Formula & Symmetry & System & Theory & Remark & Formation energy E_f [eV] \\
\hline
tetragonal Ti3V2CN4 & I4mm & neutral point defect v_Ti (site 3 of 3), 50 atoms per supercell, pure elements as reference & HSE06 hybrid DFT & doubtful: it includes the strain energy of another functional's geometry & 4.08 \\
rhombohedral VHf2TaC4 & R-3m & neutral point defect N_i, 32 atoms per supercell, pure elements as reference & HSE06 hybrid DFT & doubtful: it includes the strain energy of another functional's geometry & 2.21 \\
tetragonal Pd6NiAg & P4/mmm & neutral point defect Ni_Pd (next to 2 Ag, 2 Ni and 8 Pd), 32 atoms per supercell, pure elements as reference & DFT (PBEsol) & - & 0.26 \\
trigonal NbW3Mo2C3 & P3m1 & neutral point defect C_i, 36 atoms per supercell, pure elements as reference & rev-vdW-DF2 & doubtful: it includes the strain energy of another functional's geometry & 0.64 \\
monoclinic Mn2Cl2BrI & Cm & neutral point defect V_Cl (site 1 of 2), 24 atoms per supercell, pure elements as reference & rVV10 & doubtful: the cell, or its vacuum, may be too small for this result & 3.68 \\
layered LiRhO2 & - & neutral point defect V_Rh, 28 atoms per supercell, pure elements as reference & TPSS & doubtful: it includes the strain energy of another functional's geometry & 0.85 \\
monoclinic Pb3SnS4 & Pm & neutral point defect Sn_i, 32 atoms per supercell, pure elements as reference & rVV10 & doubtful & 2.39 \\
hexagonal Hf5Pt3 & P63/mcm & neutral point defect V_Hf (8-fold site), 32-atom simulation cell, Pt-rich chemical potentials & r2SCAN meta-GGA & - & -0.56 \\
trigonal MgZn7S8 & P3m1 & neutral point defect Mg_Zn (site 1 of 3), 32 atoms per supercell, pure elements as reference & PBEsol+D3 & - & -1.06 \\
Zn2SnAs3 & Cc & neutral Sn vacancy, 36-atom cell, from the pure elements & r²SCAN+rVV10 & doubtful: it includes the strain energy of another functional's geometry & 1.49 \\
triclinic In2HgTe2 & P-1 & neutral point defect Te_In (next to 6 Te), 30 atoms per supercell, pure elements as reference & HSE06 hybrid DFT & doubtful: it includes the strain energy of another functional's geometry & 1.41 \\
monoclinic In3Ga2P2As3 & Cm & neutral point defect In_Ga (next to 3 As and 1 P), 30 atoms per supercell, pure elements as reference & r²SCAN+D3(BJ) & - & 0.22 \\